Simulation summary

Fe2Ni in Fd-3m; EAM (force field); cell volume per atom: 12.3 Å³/atom